{"compound": "OH-terminated α-cristobalite SiO2(101) with 4.9 single Si-OH groups per nm²", "system": "band of the bend of OH bonded to B (mixed with the Si-O stretch of O bonded to B and Si; B-O stretch of O bonded to B and Si; the highest in wavenumber of 3 such; one mode per cell) at the reacting site before the step B-O-H* + Hf(NMe2)4 → B-O-Hf(NMe2)3* + HNMe2 (earlier: BCl3 binds at O-H and loses Cl as HCl, then H2O replaces the grafted group's Cl with OH, releasing HCl (twice)), cell area 1.6 nm²", "method": "PBEsol", "remark": "not checked against measurements; rough, from few k-points", "sum of the two in-plane components of the infrared intensity per cell [km/mol]": 160}
{"compound": "monoclinic WO3", "space_group": "No. 14", "system": "interstitial N atom (N_i)", "method": "r2SCAN", "remark": "the spin is unsure; a lower state may be missing", "no. of unpaired electrons for defect charge +5": 0.0}
{"compound": "4-atom Nb cluster adsorbed on Si(111) whose top Si atoms each carry one CH3", "system": "lowest-energy isomer identified, without surface reaction", "method": "r2SCAN+rVV10", "remark": "this method missed its lab check; an atom lies within the surface; includes the cost of raising sunken adatoms to the surface; rests on an intact structure that is metastable against reacting with the surface", "island binding energy per atom with respect to well-separated adatoms (> 0 if bound) [eV]": 0.44, "E_detach (one atom to an isolated adatom) [eV]": 1.86}
{"compound": "third transition state of H3PO4 attack on the silicon nitride model cluster SiF3-N(SiH3)2 in aqueous solution (Si–N cleavage pathway)", "system": "1 further explicit water, etchant at 1 mol/L, associative path; at this point: Si-N breaks", "method": "ωB97M-V/SMD//B3LYP-D4", "bond order (Wiberg) of the Si–N linkage to the departing fragment": 0.18, "IAO atomic charge at the Si centre [e]": 2.08, "net atomic charge of the leaving N from IAO population analysis [e]": -1.15}
{"compound": "InF3(01-12)", "system": "reaction In(OH)* + F* + H2O(g) → In(OH)2* + HF(g) at a top In atom (originally bonded to 6 F), 1.17 nm² cell", "method": "ωB97M-V//r2SCAN+rVV10", "remark": "not checked against measurements", "reaction energy of the ligand's uptake [eV]": 0.14}
{"compound": "AlN(0001), with OH on three in four of the top Al atoms and H2O on the rest, after adsorbing 8.0 HF per nm²", "system": "1.00 nm² cell", "method": "r2SCAN+rVV10", "remark": "a rebuilt layer, which a real surface needn't reach; from a provisional projection; the polar slab has an unscreened field; the starting surface has a lower form", "mean ICOHP per F–Al bond, added F with 1 Al neighbours [eV]": -6.89, "average F–Al ICOBI of added F atoms coordinated to 1 Al": 0.52}
{"compound": "ZnF2(110) surface", "system": "reaction Zn* + F* + Hacnac(g) → Zn(acnac)* + HF(g) (acnac = 4-iminopent-2-en-2-olate) at a top Zn atom (originally bonded to 5 F), 1.65 nm² surface cell", "method": "r2SCAN+rVV10", "remark": "not checked against measurements", "reaction energy of the ligand's uptake [eV]": -0.63}
{"compound": "bare tetragonal SrTiO3(001), SrO-ended", "system": "ordered monolayer of the phosphonic acid C12H27O3P (R-PO(OH)2 → RPO3H* + H*, R = dodecyl, H* on a surface anion), 3.3 molecules/nm², 1 per cell", "method": "optB88-vdW on rev-vdW-DF2 geometries", "remark": "this kind of calculation missed its lab check; such changes were mostly too negative; protons moved, so the layer isn't quite the equation's product; includes a rearrangement of the surface", "Φ_coated − Φ_uncoated (step in E_vac at zero band bending) [eV]": 1.56}